LaAl<sub>3</sub>Br<sub>12</sub> in P3<sub>1</sub>21 was studied in a fit to the RPA's screening (on r2SCAN's bands), where its inverse range of the screening equals 1.13 Å⁻¹.
Within a fit to the RPA's screening (on r2SCAN's bands), bismite (Bi<sub>2</sub>O<sub>3</sub>) is found to have an inverse range of the screening of 1.30 Å⁻¹.
Within a fit to the RPA's screening (on r2SCAN's bands), SrSm<sub>2</sub>O<sub>4</sub> in Fd-3m is found to have an inverse range of the screening of 1.31 Å⁻¹.
Within a fit to the RPA's screening (on r2SCAN's bands), CaLu<sub>2</sub>O<sub>4</sub> in Pnma is found to have an inverse range of the screening of 1.46 Å⁻¹.
chalcopyrite CuGaSe2 in I-42d was studied in a fit to the RPA's screening (on r2SCAN's bands), where its inverse range of the screening equals 1.23 Å⁻¹.
AgZn<sub>2</sub>GaSe<sub>4</sub> in I-42m was studied in a fit to the RPA's screening (on r2SCAN's bands), where its inverse range of the screening equals 1.22 Å⁻¹.
Within a fit to the RPA's screening (on r2SCAN's bands), monoclinic AlNbO4 in C2/m is found to have an inverse range of the screening of 1.39 Å⁻¹.
Within a fit to the RPA's screening (on r2SCAN's bands), Y<sub>6</sub>WO<sub>12</sub> in R-3 is found to have an inverse range of the screening of 1.41 Å⁻¹.
Within a fit to the RPA's screening (on r2SCAN's bands), BeCN<sub>2</sub> in I-4m2 is found to have an inverse range of the screening of 1.41 Å⁻¹.
Within a fit to the RPA's screening (on r2SCAN's bands), Cu3TaSe2S2 in Cmm2 is found to have an inverse range of the screening of 1.26 Å⁻¹.
Within a fit to the RPA's screening (on r2SCAN's bands), Hg<sub>3</sub>BeS<sub>4</sub> in I-42m is found to have an inverse range of the screening of 1.24 Å⁻¹.
Within a fit to the RPA's screening (on r2SCAN's bands), RuC<sub>4</sub>O<sub>4</sub> in Ibam is found to have an inverse range of the screening of 1.25 Å⁻¹.
Within a fit to the RPA's screening (on r2SCAN's bands), ordered Cd<sub>0.75</sub>Zn<sub>0.25</sub>S in P-43m is found to have an inverse range of the screening of 1.25 Å⁻¹.
wurtzite-stannite Li<sub>2</sub>CdGeS<sub>4</sub> was studied in a fit to the RPA's screening (on r2SCAN's bands), where its inverse range of the screening equals 1.22 Å⁻¹.
AgZn<sub>2</sub>AlSe<sub>4</sub> in I-42m was studied in a fit to the RPA's screening (on r2SCAN's bands), where its inverse range of the screening equals 1.22 Å⁻¹.
ordered Mg<sub>0.25</sub>Zn<sub>0.75</sub>Se in I-42m was studied in a fit to the RPA's screening (on r2SCAN's bands), where its inverse range of the screening equals 1.20 Å⁻¹.
Ag2MgSiTe4 in I-4, #82 was studied in a fit to the RPA's screening (on r2SCAN's bands), where its inverse range of the screening equals 1.14 Å⁻¹.
MgIn2S4 in Imma was studied in a fit to the RPA's screening (on r2SCAN's bands), where its inverse range of the screening equals 1.25 Å⁻¹.
NdCuO<sub>2</sub> in R-3m was studied in a fit to the RPA's screening (on r2SCAN's bands), where its inverse range of the screening equals 1.28 Å⁻¹.
Within a fit to the RPA's screening (on r2SCAN's bands), SrAu<sub>2</sub>SiSe<sub>4</sub> in C222<sub>1</sub> is found to have an inverse range of the screening of 1.23 Å⁻¹.
Within a fit to the RPA's screening (on r2SCAN's bands), Ca<sub>5</sub>Ga<sub>6</sub>O<sub>14</sub> in Cmc2<sub>1</sub> is found to have an inverse range of the screening of 1.36 Å⁻¹.
Within a fit to the RPA's screening (on r2SCAN's bands), SrIn2O4 in Pnma is found to have an inverse range of the screening of 1.42 Å⁻¹.
Within a fit to the RPA's screening (on r2SCAN's bands), ScInO3 in R-3 is found to have an inverse range of the screening of 1.45 Å⁻¹.
Y2TeO6 in P212121 was studied in a fit to the RPA's screening (on r2SCAN's bands), where its inverse range of the screening equals 1.43 Å⁻¹.